Simulation summary

Q: What does r2SCAN give for the nitrogen-hydrogen pair (N_{O}–Hᵢ) in B4 ZnO (charge 0, atom: Zn with 3 O at 1.98 to 1.99 Å and 1 N at 2.02 Å, 2.0 Å from the defect)?
A: The Bader charge of Zn (ground state) is 1.29 e and the change in the Bader charge of Zn (from the perfect crystal) is 0.02 e.

Task: estimate the r2SCAN on r2SCAN+rVV10 geometries result for a surface Zn atom (bonded to 2 O, and to C of the adsorbate; 1.4 Å below the adsorbate-free surface's top heavy atom) beside the adsorbed product of the step AlMe2* → AlMe* + Me* (earlier: AlMe3 monomer dissociates at its bond to Me) on bare amorphous InGaZnO4 (coverage 0.86 per nm²) (remark: one small patch, and a learned potential made the glass; the product may have lower forms).
Answer: Bader charge of Zn (ground state) 1.15 e and Bader charge of Zn (with the core hole, counting its charge) 1.72 e